Simulation summary

[GGA-PBEsol] Li2Ba2ZrSe3S2 in C2/m: mean electron effective mass = 0.49 m_e
[HSE] AsBSi₂ in I4̄2d, No. 122, (100)-plane biaxial strain: +1%, cell clamped out of plane: lowest optical phonon at the zone centre (negative if imaginary) = 158.4 cm⁻¹
[TASK] indium gallium sulfide (InGaS₂) in P3m1, No. 156: mean electron effective mass = 0.27 m_e
[vdW-DF3-opt1] scandium niobium nitride (Sc₃NbN₄) in Cmmm, No. 65: formation energy = -2.06 eV/atom
[optPBE-vdW] NbSSe₃W in P3m1, No. 156, 8 GPa (remark: without LO-TO splitting): highest zone-center phonon frequency = 403 cm-1
[GFN1-xTB (tight binding)] lead germanide (PbGe₇) in Pmm2, No. 25: volume = 26.1 Å³/atom
[GGA-PBEsol] tin silicide (Sn₉Si) in I4̄, No. 82: formation energy = 0.03 eV/atom
[r²SCAN] GeSi₂Zr in I4/mmm, No. 139: density of states within about 0.2 eV of the Fermi level = 0.489 states/eV per atom, mean Fermi velocity = 6.334 10⁵ m/s, Drude plasma energy (mean over directions) = 6.706 eV, Drude plasma energy (in the basal plane) = 7.005 eV, Drude plasma energy (along c) = 6.065 eV, resistivity times mean free path, ρλ (mean over directions) = 8.997 10⁻¹⁶ Ω m²